First-principles data

The Al-P complex formed by replacing two Mo atoms with one Al and one P in Mo [#229] (separated by 4.47 Å, their lattice sites by 4.46 Å, 2 host atoms adjacent to both, 108-site supercell) was studied in r²SCAN (remark: this method missed its lab check on indium's pairs in Cu and Ag; may not be converged with the k-mesh), where its binding energy (positive if they attract) equals 0.002 eV.

Within r²SCAN ΔSCF, an O atom (bonded to 1 Si at 1.69 Å and 3 Hf at 2.28 to 2.50 Å; bonded to the added Si; 4.2 Å into the monoclinic HfO2(010) from the electrode's outer plane) at Si on Hf's site (3.6 Å into the monoclinic HfO2(010) from the electrode's outer plane) in a stack of TiN(001)/m-HfO₂(010)/TiN(001) stack with 3.7 extra O atoms per nm² (remark: atoms' shifts narrowly missed their lab check; one small model of the interface; includes a wider rearrangement of the stack; the oxide's binding energies are probably too high) is found to have a core-level O 1s binding energy (from the Fermi level, calibrated to one measured line) of 531.77 eV.

Within harmonic transition-state theory on optB88-vdW//rev-vdW-DF2, the reaction Rh(CH2CHCH2)(CO)2* → Rh(CO)2* + CH2CHCH2* on Si-terminated MnP-type RhSi(011) (axes b < a < c) precovered with 7.6 CH3 per nm² (simulation cell of 1.58 nm² in the surface plane) (remark: the same calculation in rev-vdW-DF2 missed its lab check on clean surfaces' barriers; the saddle has no imaginary mode on a rigid slab; the layer rearranges into a higher form than its reference, and a lower one may exist; the search may have missed a lower arrangement of the layer; may be too fast, as any rise to the separated fragments isn't counted) is found to have a log10 of the reaction probability per collision from the gas (300 °C, if the layer doesn't block it) of -5.3.

Within r²SCAN on HSE06 geometries, the complex formed by substitutional Sr on the Hf site and substitutional Ta on the Hf site (Sr_Hf–Ta_Hf) in ordered Hf₀.₅Zr₀.₅O₂ [#7] (polar orthorhombic phase, Hf and Zr in alternate (001) planes, charge 0, spin 1/2, about C1 symmetry, nucleus: Zr with 7 O at 2.03 to 2.29 Å, 4.01 Å from the atom with the most spin) (remark: this charge is never the stable one; the isotropic part lacks core polarization; in a test radical the isotropic part was over 25% off the all-electron value) is found to have an axial ⁹¹Zr hyperfine coupling b (A∥ = a + 2b) of -5.49 MHz.

The reaction Sc* + Ga(CH3)3(g) → [1 Ga in Sc's place]* + Sc(CH3)3(g) at a top Sc atom (originally bonded to 5 O) on bare bixbyite Sc2O3(111) (1.67 nm² cell) was studied in ωB97M-V//r²SCAN+rVV10 (remark: not checked against measurements), where its reaction energy of the conversion equals 5.29 eV.

Within r²SCAN, C trapped at a vacancy of Ti in TiAlN2 [I41/amd] (C next to 1 N, one Al atom moved from its own site to a site of Ti, host N displaced off the lattice sites) is found to have a Bader charge of C of -1.07 e and a Bader volume of C of 9.4 Å³.

An In atom (bonded to 1 H at 1.80 Å and 4 O at 2.11 to 2.17 Å; bonded to the added H; 1.8 Å into the amorphous InGaZn4O7 from the interface) at an O vacancy with added 2 H (charge +2; 1.4 Å into the amorphous InGaZn4O7 from the interface) in a stack of amorphous HfO2 on amorphous InGaZn4O7 was studied in HSE06 ΔSCF (remark: atoms' shifts narrowly missed their lab check; one small model of the interface; includes a wider rearrangement of the stack; atoms move off their sites), where its core-level In 3d binding-energy shift (relative to the same atom without the defect) equals 0.03 eV.

a single Zr adatom on Ru(0001) was studied in r²SCAN+rVV10 (remark: the program warned about an electronic state), where its distance to the nearest Ru atom (at the easiest hop's saddle) equals 2.42 Å, its height above the clean surface's outermost atom (at the easiest hop's saddle) equals 1.95 Å, its Bader charge (at the easiest hop's saddle) equals 1.22 e and its magnitude of its Hirshfeld spin moment (at the easiest hop's saddle) equals 0.00 μB.

A Tc-on-Hf substitution in monoclinic HfO2 [#14] (charge +2, spin 1/2, about C1 symmetry, nucleus: Hf with 7 O at 2.04 to 2.25 Å, 3.42 Å from the atom with the most spin) was studied in HSE06 (remark: hardly checked against measurements for such a metal; the isotropic part lacks core polarization), where its isotropic ¹⁷⁷Hf hyperfine coupling a equals 19.7 MHz and its axial ¹⁷⁷Hf hyperfine coupling b (A∥ = a + 2b) equals 1.65 MHz.

Within rev-vdW-DF2, an ordered monolayer of the sulfonic acid C12H26O3S (R-SO3H → RSO3* + H*, R = dodecyl, H* on a surface anion) on rutile TiO₂, clean (110) surface (packing density 2.61 molecules/nm², 1 per supercell) (remark: sensitive to the slab's thickness) is found to have a number of gauche bonds in the tails of 0 per cell, a mean number of bonds to the surface of 2 per molecule and a mean bond length from the molecule's O to the surface's Ti of 2.08 Å.

the gas-phase silylation Rh(Me-amd)(CO)2 + Si2H6 → Rh(SiH3)(CO)2 + SiH3N(C(CH3)(NCH3))(CH3) (Me-amd: N,N'-dimethylacetamidinate) was studied in ωB97X-D3(BJ), where its reaction entropy at 298 K and 1 bar equals 25.7 J/(mol K) and its zero-point contribution to the reaction enthalpy equals 3.2 kJ/mol.

Within r²SCAN on HSE06 geometries, the complex formed by substitutional Hf on the Y site and a vacant Y site (Hf_Y–Va_Y) in cubic Y₂O₃ (charge -1, spin 1/2, on the Y site with 6 O at a mean 2.28 Å and the Y site with 6 O at a mean 2.28 Å, about C1 symmetry, nucleus: O with 4 Y at 2.27 to 2.37 Å, 2.76 Å from the atom with the most spin) (remark: this charge is never the stable one) is found to have a quadrupole coupling eQVzz/h of ¹⁷O of -0.81 MHz and a net spin on the atom (in its Voronoi cell) of 0.064 electrons.

Within LDA on r²SCAN+rVV10 geometries, a zero-bias MIM junction of FE Hf₀.₅Zr₀.₅O₂(001) (Pca2_1) with Mo(110) on both sides (8 cation planes thick, ordered alloy, bcc Mo strained to fit the film, abrupt single-domain model, polarization relative to cubic fluorite, Ti replacing the metal in the top electrode's first plane) (remark: not checked against measurements; a band edge is near the Fermi level in r2SCAN+rVV10, so carriers may spill into the film; electrons in the film probably pin an interface's barrier; such voltages were far off in lab checks, mostly with the wrong sign) is found to have a built-in voltage (top electron barrier minus bottom, at zero displacement field) of -0.76 V.

Within binary-encounter-Bethe (BEB) theory on G0W0 levels//ωB97X-D3(BJ), gaseous SiH2(CF3) (name: dihydrido(trifluoromethyl)silicon) (remark: not checked against measurements) is found to have an electron-impact ionization rate coefficient (Maxwellian electrons, kT = 2 eV) of 1.3e-16 m³/s, an electron-impact ionization rate coefficient (Maxwellian electrons, kT = 3 eV) of 1.1e-15 m³/s, an electron-impact ionization rate coefficient (Maxwellian electrons, kT = 5 eV) of 8.2e-15 m³/s and an electron-impact ionization rate coefficient (Maxwellian electrons, kT = 10 eV) of 4.9e-14 m³/s.

Within HSE06-D3(BJ), the band of the wag of NH2 bonded to Hf and Si (mixed with the rock of NH2 bonded to Si; Si-N stretch of NH2 bonded to Si; the lower in wavenumber of 2 such; one mode per cell) at the reacting site after the step N-H* + HfCl4 → N-HfCl3* + HCl on α-cristobalite SiO2(101) with 4.9 NH2 per nm² (1.6 nm² cell) (remark: such values missed their lab check in r2SCAN+rVV10; one of several forms of this termination; the product may have lower forms) is found to have a harmonic wavenumber of 912 cm-1.

Within RPBE-D3//r²SCAN+rVV10, GaMe3 adsorbed on fluorinated monoclinic ZrO2(001), with 7.5 bridging F per nm² (adsorbed as the whole molecule, 0.93 per square nanometre) (remark: not checked against measurements) is found to have an adsorption energy (negative if bound) of -0.63 eV.

Within RPBE//rev-vdW-DF2, AlH(CH₃)_ad on the RhAl(110) facet terminated by both Al and Rh in the presence of 15.8 preadsorbed aluminum atoms per nm² (simulation cell of 1.01 nm² in the surface plane) (remark: the same calculation in rev-vdW-DF2 missed its lab check on clean surfaces; the surface itself rearranges; an adsorbed state may be short-lived) is found to have a formation energy (against Al(s) and CH4(g)) of 0.48 eV.

The band of the wag of NH2 bonded to Mo (mixed with the torsion of NH2 bonded to Mo; one mode per cell) at the reacting site after the step N-MoF5* + NH3 → N-MoF4(NH2)* + HF (earlier: MoF6 binds at N-H and loses F as HF; one surface proton had also moved) on β-Si3N4(0001) with 6.0 NH2 and 6.0 NH per nm² (1.5 nm² cell) was studied in PBEsol (remark: such values missed their lab check in r2SCAN+rVV10; the product may have lower forms), where its harmonic wavenumber equals 626 cm-1.

A surface N atom (bonded to 3 Al, and to Ga of the adsorbate; 0.1 Å above the adsorbate-free surface's top heavy atom; one of 2 alike) beside reacted GaEt3 (split into C4H10Ga (on Al and N) and C2H5 (on Al)) on bare AlN(10-10) (coverage 1.08 per nm²) was studied in r²SCAN on r²SCAN+rVV10 geometries (remark: other products may be lower), where its Bader charge of N (ground state) equals -2.23 e, its Bader charge of N (with the core hole, counting its charge) equals -1.68 e and its range of the initial-state N 1s shifts over the like atoms (highest less lowest) equals 0.11 eV.

Within PBEsol, layered hexagonal (held flat) GaN with Gd on 33.3% of the cation sites (clamped to the wurtzite phase's (0001) plane at +1% biaxial strain, one quasi-random Ga32Gd16N48 cell) (remark: the same calculation in HSE06 missed its lab check; 4f levels left out) is found to have a computed band gap (counting any defect levels) of 1.14 eV.

Within HSE06-D3(BJ)//r²SCAN+rVV10, the etch step NF3(g) → 3 F (each on 1 Ga) + N (on 1 N), which frees N2, with the surface's Ga-N formed, and Ga-N and Ga-N parted (NF3 breaking its N-F bond) on bare GaN(10-10) (0.99 nm² cell) (remark: not checked against measurements) is found to have an adsorption energy before reaction (negative if bound) of -0.32 eV and a reaction energy (from the separated reactants to the product) of -8.06 eV.

the aqueous cleavage of the Si-Si bond of Si(OH)3-Si(GeH3)3 (a cluster model of SiGe) by HF2⁻ (3 further explicit waters, etchant at 1 mol/L, associative path) was studied in B3LYP-D4/C-PCM (remark: this method missed its lab check), where its Gibbs energy rise at 25 °C (between the two points that set ωB97M-V's barrier) equals 56.0 kJ/mol.

Within HSE06 on r²SCAN geometries, a Ga atom (neighbours O at 1.86, 1.87, 1.88 and 1.89 Å; nearest metal Ga at 3.10 Å; 4.35 Å from the defect) at an O vacancy with one H 3.7 Å away (charge 0; as H on metal; the missing O was bonded to 2 In and 1 Ga; the metals nearest to the vacant site are In at 2.0 Å, Zn at 2.2 Å, Zn at 2.6 Å, Zn at 2.7 Å and Ga at 2.9 Å) in a-InGaZnO₄ cooled at a rate of 270 × 10¹² K/s (remark: not checked against measurements; a learned potential made the glass; it may ionize in a larger cell; this method's Ga and In couplings were 30 to 70% too small in two measured radicals; the isotropic part lacks core polarization) is found to have an isotropic ⁶⁹Ga hyperfine coupling of 43.9 MHz, a principal ⁶⁹Ga hyperfine value (smallest in size) of 42.5 MHz, a principal ⁶⁹Ga hyperfine value (middle in size) of 42.8 MHz and a principal ⁶⁹Ga hyperfine value (largest in size) of 46.2 MHz.

Within LAK with a full core hole on r²SCAN geometries, an O atom (neighbours Zn at 1.95 Å (which has 4 O), Zn at 2.01 Å (4 O), Zn at 2.02 Å (4 O), In at 2.28 Å (6 O)) in amorphous indium-zinc oxide (1:3 In:Zn) (pristine structure from quench run 5, 1 eV line broadening, absolute energy scale set by the measured peak of ZnO) (remark: not checked against measurements; a learned potential made the glass) is found to have a peak cross-section of the O K-edge absorption (1st of 3 peaks) of 1.09 Mb, a peak cross-section of the O K-edge absorption (2nd of 3 peaks) of 0.64 Mb and a peak cross-section of the O K-edge absorption (3rd of 3 peaks) of 0.39 Mb.

diffusion of the interstitial Cl along the Σ7 (21-30) twin boundary in WC-type TaN was studied in RPBE (remark: not checked against measurements; a path might leave an antisite behind), where its migration barrier (along [4-510]) equals 6.43 eV.

CoSi₂ [#225] (CaF2-type, under pure shear stress on (111) along [112̄]) was studied in RPBE, where its true shear stress (at 1.4% shear strain) equals 0.73 GPa, its true shear stress (at 3.5% shear strain) equals 1.92 GPa, its true shear stress (at 7% shear strain) equals 4.14 GPa, its true shear stress (at 10.5% shear strain) equals 6.66 GPa, its true shear stress (at 14% shear strain) equals 9.30 GPa and its true shear stress (at 17.5% shear strain) equals 12.1 GPa.

Within HSE06, substitutional Cr on the Si site (Cr_Si) in sinoite (Si₂N₂O) (charge -2, spin 2, about C1 symmetry, nucleus: Si with 1 O at 1.65 Å and 3 N at 1.65 to 1.76 Å, 3.22 Å from the atom with the most spin) (remark: the isotropic part lacks core polarization) is found to have a principal ²⁹Si hyperfine value (smallest in size) of -5.55 MHz, a principal ²⁹Si hyperfine value (middle in size) of -5.79 MHz and a principal ²⁹Si hyperfine value (largest in size) of -7.28 MHz.

Cleavage through a sheet of interstitial H in the (100) plane of Ir [Fm-3m] (13.54 H per nm² or 1 per primitive cell of the plane, neutral cell, cut between atomic planes 1.92 Å apart) was studied in r²SCAN+rVV10 on r²SCAN geometries (remark: not checked against measurements), where its relaxed work of separation (both faces together) equals 3.08 J/m².

Within HSE06 on r²SCAN geometries, interstitial boron atom at a 90° Shockley partial dislocation in Ge [#227] (Burgers vector 1/6⟨112⟩, line along ⟨110⟩, glide plane (111), core structure: glide set, with the double-period reconstruction, one defect per 16.1 Å of line) (remark: the same calculation in r2SCAN missed its lab check in Si; the core shifts or is rebuilt, so it depends on the defects' spacing; an electronic state is unsure) is found to have a binding energy to the dislocation (positive if they attract, Fermi level 0.04 eV above the valence band) of 1.97 eV and a binding energy to the dislocation (positive if they attract, Fermi level 0.61 eV above the valence band) of 2.76 eV.

The carbon recoil atom in SiC [#186] (one simulation of a 27.1 eV primary knock-on atom with 4 bonds to Si on one of the crystallographically distinct 4H sites, supercell of 192 atoms at 0 K, launched in the [-1 0.52 0.48 0.73] direction, 45° from head-on to a bonded atom, along a line missing the silicon atom 4.3 Å ahead by 0.9 Å) was studied in RPBE on r²SCAN geometries (remark: not checked against measurements; run without spin, though a magnetic state lies lower), where its energy stored in the relaxed damage equals 11.00 eV.

Within binary-encounter-Bethe (BEB) theory on G0W0 levels//ωB97X-D3(BJ), gaseous Ga(OEt) (name: ethoxogallium) (remark: not checked against measurements) is found to have an electron energy at the peak of the ionization cross section of 78 eV.

Within TASK on r²SCAN geometries, 7.6×10²⁰ cm⁻³ Se-doped SiC (polytype 3C, F-43m, C-site dopant fraction 1.56%) (periodic dopants in charge state q = 0, undoped lattice parameters from r2SCAN, w/o SOC) (remark: not checked against measurements) is found to have a number of free electrons per dopant of 2.